crystal; system; method; remark; result
single Cr atom adsorbed on Ir(111); -; DFT-PBEsol; the same calculation in r2SCAN+rVV10 missed its lab check on barriers; lowest hopping diffusion barrier 0.252 eV
intact Al–O bond near the amorphous Al2O3/amorphous In3GaZn2O8 interface; 2.8 Å into the amorphous Al2O3 from interface 2, total charge 0, reaction: among the atoms of Al-O + HF, a step that breaks O-Al, Al-O, Al-O and O-H and forms Al-O, Al-O and O-H; DFT-r2SCAN; "one path at one site in one model; a more direct path may be much lower; an end point may not be fully relaxed; more than one step, with one saddle converged; only H's modes are counted; not checked against measurements"; "change in forward barrier height due to zero-point energy, for hydrogen -0.057 eV; ZPE(TS) − ZPE(initial state), D isotope -0.041 eV; change in reverse barrier height due to zero-point energy, H case -0.067 eV; ZPVE correction to the reverse reaction barrier with D -0.048 eV; zero-point energy contribution to ΔE of reaction, with hydrogen 0.010 eV; ΔE_ZPE (reaction, D) 0.007 eV"
unpassivated Ru(0001) surface; "reaction Et* + H* → C2H6 (ligand's removal by adsorbed hydrogen; following C2H6 → Et* + H*), in-plane supercell area 1.01 nm²"; r2SCAN+rVV10; -; "R(H-C) in the transition-state geometry, new bond 1.57 Å; TS bond length r(H–Ru), shortest of 3 bonds broken in the reaction 1.68 Å; TS bond length r(H–Ru), longest of 3 bonds broken in the reaction 3.07 Å; TS bond length r(C–Ru), shortest of 3 bonds broken in the reaction 2.28 Å; TS bond length r(C–Ru), longest of 3 bonds broken in the reaction 3.66 Å; νi(TS), lower bound 972 1/cm"
Mo(110) (clean surface); "C atom (in C5H4; bonded to 2 C, and to 2 Mo of the surface) of the adsorbed product of the step C5H5* → C5H4* + H* (earlier: Cp is adsorbed alone), adsorbed at an areal density of 0.89/nm²"; r2SCAN ΔSCF on r2SCAN+rVV10 geometries; "its lab check passed, but had no case like this; the product may have lower forms"; carbon 1s electron binding energy below the Fermi level after calibration against a single experimental peak 283.87 eV